r²SCAN gives an O atom (bonded to 2 In and 1 Ga; 3.82 Å from the defect) at an O vacancy holding one H (charge +1; as H on metal; the missing O was bonded to 1 In and 2 Ga; nearest metals Ga at 2.1 Å, In at 2.3 Å, Ga at 2.7 Å, Ga at 3.3 Å and In at 3.5 Å) in amorphous In-Ga oxide (In:Ga = 3:1) (remark: not checked against measurements; a learned potential made the glass; without the cell's charged background, about 0.2 eV higher per unit of positive charge; with the core hole its sign may differ) an initial-state O 1s core-level binding energy shift relative to the O average in the defect-free film of -0.63 eV and an initial-state ΔBE(O 1s) vs. the same atom without the defect of 0.26 eV.
r²SCAN predicts that an O atom (bonded to 2 In and 2 Zn; 2.94 Å from the defect) at interstitial H (charge -1; as H on metal; nearest metals Ga at 1.6 Å, Zn at 1.9 Å, Zn at 2.3 Å, In at 3.0 Å and Zn at 3.2 Å) in amorphous multicomponent oxide with In, Ga and Zn cations in a mole ratio of 1:1:2 (remark: not checked against measurements; a learned potential made the glass; usually not the lowest form at this charge; includes a lasting rearrangement of the glass; without the cell's charged background, about 0.2 eV higher per unit of positive charge; with the core hole its sign may differ) has an initial-state O 1s core-level binding energy shift relative to the O average in the defect-free film of 0.21 eV and an initial-state ΔBE(O 1s) vs. the same atom without the defect of 0.14 eV.
r²SCAN predicts that an O atom (bonded to 3 In; 2.81 Å from the defect) at interstitial H (charge +1; as a hydroxyl; nearest metals Zn at 2.6 Å, In at 2.7 Å, Zn at 2.8 Å, In at 2.9 Å and In at 3.2 Å) in indium zinc oxide (amorphous, 5 In per 1 Zn) (remark: not checked against measurements; a learned potential made the glass; without the cell's charged background, about 0.2 eV higher per unit of positive charge; with the core hole its sign may differ) has an initial-state O 1s core-level binding energy shift relative to the O average in the defect-free film of -0.16 eV and an initial-state ΔBE(O 1s) vs. the same atom without the defect of 0.17 eV.
r²SCAN predicts that an O atom (bonded to 4 In; 3.16 Å from the defect) at interstitial H (charge +1; as a hydroxyl; nearest metals Ga at 2.3 Å, Ga at 2.5 Å, Zn at 2.7 Å, Ga at 3.3 Å and In at 3.3 Å) in amorphous multicomponent oxide with In, Ga and Zn cations in a mole ratio of 2:1:2 (remark: not checked against measurements; a learned potential made the glass; includes a lasting rearrangement of the glass; without the cell's charged background, about 0.2 eV higher per unit of positive charge; with the core hole its sign may differ) has an initial-state O 1s core-level binding energy shift relative to the O average in the defect-free film of 0.47 eV and an initial-state ΔBE(O 1s) vs. the same atom without the defect of 0.29 eV.
r²SCAN gives an O atom (bonded to 3 In and 1 Zn; 3.20 Å from the defect) at an O vacancy (charge +2; the missing O was bonded to 1 In and 2 Zn; nearest metals Zn at 2.2 Å, In at 2.6 Å, Zn at 2.9 Å, Zn at 3.2 Å and In at 3.2 Å) in amorphous multicomponent oxide with In, Ga and Zn cations in a mole ratio of 3:1:2 (remark: not checked against measurements; a learned potential made the glass; without the cell's charged background, about 0.2 eV higher per unit of positive charge; with the core hole its sign may differ) an initial-state O 1s core-level binding energy shift relative to the O average in the defect-free film of 0.14 eV and an initial-state ΔBE(O 1s) vs. the same atom without the defect of 0.18 eV.
r²SCAN gives an O atom (bonded to 1 In, 1 Ga and 1 Zn; 2.80 Å from the defect) at an O vacancy holding one H (charge +1; as H on metal; the missing O was bonded to 3 In and 1 Ga; nearest metals In at 2.0 Å, Ga at 2.0 Å, In at 2.7 Å, In at 3.3 Å and Ga at 3.6 Å) in amorphous multicomponent oxide with In, Ga and Zn cations in a mole ratio of 2:1:1 (remark: not checked against measurements; a learned potential made the glass; without the cell's charged background, about 0.2 eV higher per unit of positive charge; with the core hole its sign may differ) an initial-state O 1s core-level binding energy shift relative to the O average in the defect-free film of -0.25 eV and an initial-state ΔBE(O 1s) vs. the same atom without the defect of 0.03 eV.
r²SCAN gives an O atom (bonded to 3 In and 1 Zn; 3.18 Å from the defect) at an O vacancy (charge 0; the missing O was bonded to 1 In and 2 Ga; nearest metals Ga at 1.5 Å, In at 1.7 Å, Ga at 2.9 Å, In at 3.0 Å and Zn at 3.2 Å) in amorphous multicomponent oxide with In, Ga and Zn cations in a mole ratio of 4:2:3 (remark: not checked against measurements; a learned potential made the glass; with the core hole its sign may differ) an initial-state O 1s core-level binding energy shift relative to the O average in the defect-free film of -0.44 eV and an initial-state ΔBE(O 1s) vs. the same atom without the defect of -0.26 eV.
r²SCAN gives an O atom (bonded to 1 In and 3 Zn; 3.98 Å from the defect) at interstitial H (charge +1; as a hydroxyl; nearest metals Zn at 2.4 Å, Zn at 2.4 Å, In at 2.7 Å, In at 2.7 Å and In at 2.7 Å) in amorphous InGaZnO4 of low density (5.24 g/cm³) (remark: not checked against measurements; a learned potential made the glass; without the cell's charged background, about 0.2 eV higher per unit of positive charge; with the core hole its sign may differ) an initial-state O 1s core-level binding energy shift relative to the O average in the defect-free film of 0.09 eV and an initial-state ΔBE(O 1s) vs. the same atom without the defect of 0.17 eV.
r²SCAN gives an O atom (bonded to 3 Ga; 3.82 Å from the defect) at interstitial H (charge -1; as a hydroxyl; nearest metals Ga at 2.4 Å, Zn at 2.5 Å, Zn at 2.5 Å, In at 2.6 Å and Ga at 2.8 Å) in amorphous In-Ga-Zn oxide (In:Ga:Zn = 1:2:1) (remark: not checked against measurements; a learned potential made the glass; metals trap two of the electrons, and in HSE06 such forms are almost never as stable as charge +1; without the cell's charged background, about 0.2 eV higher per unit of positive charge; with the core hole its sign may differ) an initial-state O 1s core-level binding energy shift relative to the O average in the defect-free film of 0.83 eV and an initial-state ΔBE(O 1s) vs. the same atom without the defect of 0.17 eV.
r²SCAN predicts that an O atom (bonded to 2 In and 1 Ga; 3.23 Å from the defect) at interstitial H (charge +1; as a hydroxyl; nearest metals In at 2.4 Å, In at 2.8 Å, Zn at 2.8 Å, In at 2.8 Å and In at 2.9 Å) in amorphous multicomponent oxide with In, Ga and Zn cations in a mole ratio of 3:1:1 (remark: not checked against measurements; a learned potential made the glass; without the cell's charged background, about 0.2 eV higher per unit of positive charge; with the core hole its sign may differ) has an initial-state O 1s core-level binding energy shift relative to the O average in the defect-free film of 0.00 eV and an initial-state ΔBE(O 1s) vs. the same atom without the defect of -0.04 eV.
r²SCAN predicts that an O atom (bonded to 2 In, 1 Ga and 1 Zn; 2.96 Å from the defect) at an O vacancy holding one H (charge +1; as H on metal; the missing O was bonded to 1 In and 2 Ga; nearest metals Ga at 1.8 Å, In at 2.3 Å, Ga at 2.7 Å, In at 3.6 Å and In at 3.6 Å) in amorphous multicomponent oxide with In, Ga and Zn cations in a mole ratio of 4:1:1 (remark: not checked against measurements; a learned potential made the glass; without the cell's charged background, about 0.2 eV higher per unit of positive charge; with the core hole its sign may differ) has an initial-state O 1s core-level binding energy shift relative to the O average in the defect-free film of 0.35 eV and an initial-state ΔBE(O 1s) vs. the same atom without the defect of -0.04 eV.
r²SCAN gives an O atom (bonded to 2 In and 2 Zn; 3.08 Å from the defect) at an O vacancy holding one H (charge +1; as H on metal; the missing O was bonded to 2 In, 1 Ga and 1 Zn; nearest metals Ga at 2.0 Å, In at 2.3 Å, In at 2.5 Å, Zn at 2.5 Å and In at 3.4 Å) in amorphous multicomponent oxide with In, Ga and Zn cations in a mole ratio of 5:1:3 (remark: not checked against measurements; a learned potential made the glass; without the cell's charged background, about 0.2 eV higher per unit of positive charge; with the core hole its sign may differ) an initial-state O 1s core-level binding energy shift relative to the O average in the defect-free film of 0.08 eV and an initial-state ΔBE(O 1s) vs. the same atom without the defect of 0.26 eV.
r²SCAN predicts that an O atom (bonded to 1 In, 1 Ga and 2 Zn; 3.33 Å from the defect) at an O vacancy (charge 0; the missing O was bonded to 1 In and 1 Ga; nearest metals Ga at 1.6 Å, In at 1.7 Å, Ga at 2.8 Å, Zn at 3.0 Å and Ga at 3.7 Å) in amorphous multicomponent oxide with In, Ga and Zn cations in a mole ratio of 1:4:1 (remark: not checked against measurements; a learned potential made the glass; with the core hole its sign may differ) has an initial-state O 1s core-level binding energy shift relative to the O average in the defect-free film of 0.41 eV and an initial-state ΔBE(O 1s) vs. the same atom without the defect of -0.21 eV.
r²SCAN predicts that an O atom (bonded to 1 Ga and 3 Zn; 3.74 Å from the defect) at interstitial H (charge +1; as a hydroxyl; nearest metals Zn at 2.3 Å, Zn at 2.5 Å, Zn at 2.5 Å, In at 2.6 Å and Ga at 2.7 Å) in amorphous multicomponent oxide with In, Ga and Zn cations in a mole ratio of 1:1:4 (remark: not checked against measurements; a learned potential made the glass; without the cell's charged background, about 0.2 eV higher per unit of positive charge; with the core hole its sign may differ) has an initial-state O 1s core-level binding energy shift relative to the O average in the defect-free film of -0.22 eV and an initial-state ΔBE(O 1s) vs. the same atom without the defect of -0.10 eV.
r²SCAN gives an O atom (bonded to 3 Zn; 1.80 Å from the defect) at interstitial H (charge -1; as a hydroxyl; nearest metals Zn at 2.4 Å, Zn at 2.4 Å, Zn at 2.6 Å, Zn at 2.6 Å and Zn at 3.3 Å) in gallium zinc oxide (amorphous, 1 Ga per 5 Zn) (remark: not checked against measurements; a learned potential made the glass; it may ionize in a larger cell; metals trap two of the electrons, and in HSE06 such forms are almost never as stable as charge +1; includes a lasting rearrangement of the glass; without the cell's charged background, about 0.2 eV higher per unit of positive charge; with the core hole its sign may differ) an initial-state O 1s core-level binding energy shift relative to the O average in the defect-free film of -0.18 eV and an initial-state ΔBE(O 1s) vs. the same atom without the defect of 0.19 eV.
r²SCAN predicts that an O atom (bonded to 4 In; 3.28 Å from the defect) at an O vacancy holding one H (charge +1; as H on metal; the missing O was bonded to 4 In; nearest metals In at 1.8 Å, In at 2.6 Å, In at 2.6 Å, In at 3.6 Å and In at 3.6 Å) in amorphous In2O3 (remark: not checked against measurements; a learned potential made the glass; includes a lasting rearrangement of the glass; without the cell's charged background, about 0.2 eV higher per unit of positive charge; with the core hole its sign may differ) has an initial-state O 1s core-level binding energy shift relative to the O average in the defect-free film of 0.04 eV and an initial-state ΔBE(O 1s) vs. the same atom without the defect of 0.18 eV.
r²SCAN gives an O atom (bonded to 3 Ga; 3.98 Å from the defect) at an O vacancy (charge +2; the missing O was bonded to 3 Ga; nearest metals Ga at 2.6 Å, Ga at 2.8 Å, Ga at 2.8 Å, Ga at 3.0 Å and Ga at 3.2 Å) in amorphous Ga2O3 (remark: not checked against measurements; a learned potential made the glass; without the cell's charged background, about 0.2 eV higher per unit of positive charge; with the core hole its sign may differ) an initial-state O 1s core-level binding energy shift relative to the O average in the defect-free film of 0.17 eV and an initial-state ΔBE(O 1s) vs. the same atom without the defect of 0.05 eV.
r²SCAN predicts that an O atom (bonded to 4 Zn; 3.15 Å from the defect) at interstitial H (charge +1; as a hydroxyl; nearest metals Zn at 2.4 Å, Zn at 2.4 Å, Zn at 2.4 Å, Zn at 2.5 Å and Zn at 2.5 Å) in amorphous In-Zn oxide (In:Zn = 1:5) (remark: not checked against measurements; a learned potential made the glass; without the cell's charged background, about 0.2 eV higher per unit of positive charge; with the core hole its sign may differ) has an initial-state O 1s core-level binding energy shift relative to the O average in the defect-free film of 0.22 eV and an initial-state ΔBE(O 1s) vs. the same atom without the defect of -0.03 eV.
r²SCAN predicts that an O atom (bonded to 3 In; 3.34 Å from the defect) at an O vacancy (charge 0; the missing O was bonded to 3 In; nearest metals In at 1.7 Å, In at 1.8 Å, In at 2.8 Å, In at 3.3 Å and In at 3.7 Å) in indium zinc oxide (amorphous, 2 In per 1 Zn) (remark: not checked against measurements; a learned potential made the glass; with the core hole its sign may differ) has an initial-state O 1s core-level binding energy shift relative to the O average in the defect-free film of -0.32 eV and an initial-state ΔBE(O 1s) vs. the same atom without the defect of 0.10 eV.
r²SCAN gives an O atom (bonded to 3 In and 1 Ga; 3.43 Å from the defect) at an O vacancy (charge 0; the missing O was bonded to 2 In and 1 Ga; nearest metals Ga at 1.6 Å, In at 1.9 Å, In at 2.4 Å, Ga at 3.0 Å and Ga at 3.4 Å) in amorphous In-Ga oxide (In:Ga = 1:2) (remark: not checked against measurements; a learned potential made the glass; with the core hole its sign may differ) an initial-state O 1s core-level binding energy shift relative to the O average in the defect-free film of 0.14 eV and an initial-state ΔBE(O 1s) vs. the same atom without the defect of -0.16 eV.
r²SCAN predicts that an O atom (bonded to 3 In and 1 Zn; 3.15 Å from the defect) at interstitial H (charge +1; as a hydroxyl; nearest metals Zn at 2.5 Å, In at 2.6 Å, In at 2.6 Å, Zn at 2.6 Å and Zn at 2.9 Å) in indium zinc oxide (amorphous, 1 In per 1 Zn) (remark: not checked against measurements; a learned potential made the glass; includes a lasting rearrangement of the glass; without the cell's charged background, about 0.2 eV higher per unit of positive charge; with the core hole its sign may differ) has an initial-state O 1s core-level binding energy shift relative to the O average in the defect-free film of 0.09 eV and an initial-state ΔBE(O 1s) vs. the same atom without the defect of 0.09 eV.
r²SCAN gives an O atom (bonded to 1 Ga and 2 Zn; to 1 Ga and 3 Zn without the defect; 1.74 Å from the defect) at an O vacancy holding two H (charge +2; as one H on metal and a hydroxyl; the missing O was bonded to 2 Ga and 2 Zn; nearest metals Ga at 1.8 Å, Zn at 2.2 Å, Ga at 2.3 Å, Zn at 2.5 Å and Ga at 3.2 Å) in gallium zinc oxide (amorphous, 5 Ga per 1 Zn) (remark: not checked against measurements; a learned potential made the glass; without the cell's charged background, about 0.2 eV higher per unit of positive charge; with the core hole its sign may differ) an initial-state O 1s core-level binding energy shift relative to the O average in the defect-free film of -0.33 eV and an initial-state ΔBE(O 1s) vs. the same atom without the defect of 0.12 eV.
r²SCAN gives an O atom (bonded to 1 In and 3 Zn; 4.00 Å from the defect) at interstitial H (charge -1; as a hydroxyl; nearest metals Zn at 2.3 Å, Zn at 2.6 Å, Zn at 2.6 Å, Zn at 2.6 Å and Zn at 2.7 Å) in amorphous In-Zn oxide (In:Zn = 1:2) (remark: not checked against measurements; a learned potential made the glass; it may ionize in a larger cell; metals trap two of the electrons, and in HSE06 such forms are almost never as stable as charge +1; without the cell's charged background, about 0.2 eV higher per unit of positive charge; with the core hole its sign may differ) an initial-state O 1s core-level binding energy shift relative to the O average in the defect-free film of 0.03 eV and an initial-state ΔBE(O 1s) vs. the same atom without the defect of -0.07 eV.
r²SCAN predicts that an O atom (bonded to 2 In, 1 Ga and 1 Zn; 2.80 Å from the defect) at an O vacancy holding one H (charge -1; as H on metal; the missing O was bonded to 1 In and 2 Ga; nearest metals Ga at 1.8 Å, Ga at 1.8 Å, In at 2.1 Å, Ga at 3.6 Å and Ga at 3.6 Å) in amorphous multicomponent oxide with In, Ga and Zn cations in a mole ratio of 2:3:1 (remark: not checked against measurements; a learned potential made the glass; it may ionize in a larger cell; metals trap two of the electrons, and in HSE06 such forms are almost never as stable as charge +1; without the cell's charged background, about 0.2 eV higher per unit of positive charge; with the core hole its sign may differ) has an initial-state O 1s core-level binding energy shift relative to the O average in the defect-free film of -0.17 eV and an initial-state ΔBE(O 1s) vs. the same atom without the defect of -0.12 eV.
r²SCAN gives an O atom (bonded to 1 Ga and 3 Zn; 2.74 Å from the defect) at an O vacancy (charge +2; the missing O was bonded to 2 Ga and 2 Zn; nearest metals Ga at 1.8 Å, Ga at 2.4 Å, Zn at 2.5 Å, Zn at 2.8 Å and Zn at 2.8 Å) in amorphous Ga-Zn oxide (Ga:Zn = 1:1) (remark: not checked against measurements; a learned potential made the glass; includes a lasting rearrangement of the glass; without the cell's charged background, about 0.2 eV higher per unit of positive charge; with the core hole its sign may differ) an initial-state O 1s core-level binding energy shift relative to the O average in the defect-free film of 1.20 eV and an initial-state ΔBE(O 1s) vs. the same atom without the defect of 0.40 eV.
r²SCAN gives an O atom (bonded to 3 In and 1 Ga; to 2 In and 1 Ga without the defect; 3.65 Å from the defect) at an O vacancy holding two H (charge 0; as two H on metals; the missing O was bonded to 4 In; nearest metals In at 2.1 Å, In at 2.2 Å, In at 2.6 Å, In at 2.6 Å and In at 3.5 Å) in indium gallium oxide (amorphous, 2 In per 1 Ga) (remark: not checked against measurements; a learned potential made the glass; with the core hole its sign may differ) an initial-state O 1s core-level binding energy shift relative to the O average in the defect-free film of -0.30 eV and an initial-state ΔBE(O 1s) vs. the same atom without the defect of 0.28 eV.